Simulation summary

AuInMoS4 (#3) was studied in r2SCAN+rVV10, where its formation energy equals -0.62 eV atom⁻¹.
Within r2SCAN+U, Cr2LiNbO8V (#9) is found to have a formation energy of -2.48 eV atom⁻¹.
Within r2SCAN+rVV10, silica (#12) is found to have a formation energy of -3.01 eV atom⁻¹. As measured, SiO2 (α) has a formation enthalpy of -910.7 kJ/mol (single crystal, 298.15 K, calorimetry).
cubic GeS8V4 was studied in r2SCAN+rVV10, where its formation energy equals -1.06 eV atom⁻¹.
InN3Zn3 (#141) was studied in DFT-r2SCAN, where its formation energy equals -0.04 eV atom⁻¹.
Within DFT-r2SCAN, Ra2SiO4 (C2/m) is found to have a formation energy of -3.09 eV atom⁻¹.
AlCoGa2 (#63) was studied in DFT-r2SCAN, where its formation energy equals -0.18 eV atom⁻¹.
Mn3InAl5 (P4/nmm) was studied in DFT-r2SCAN, where its formation energy equals -0.17 eV atom⁻¹.
Within r2SCAN+rVV10, GeSe3S (Pna21) is found to have a formation energy of -0.19 eV atom⁻¹.
Within r2SCAN+rVV10, BiIn2O6Y (#11) is found to have a formation energy of -2.25 eV atom⁻¹.
AgO5SmU (#14) was studied in DFT-r2SCAN, where its formation energy equals -2.87 eV atom⁻¹.
Within r2SCAN+rVV10, PtTaTe3 (#11) is found to have a formation energy of -0.42 eV atom⁻¹.
Within r2SCAN+rVV10, CrRb2S2 (#71) is found to have a formation energy of -1.17 eV atom⁻¹.
Ba6Si (#148) was studied in DFT-r2SCAN, where its formation energy equals -0.10 eV atom⁻¹.
Within DFT-r2SCAN, Ti2MoCr (P4/nmm) is found to have a formation energy of 0.02 eV atom⁻¹.
Within DFT-r2SCAN, Fe3HfNbRh (#160) is found to have a formation energy of -0.24 eV atom⁻¹.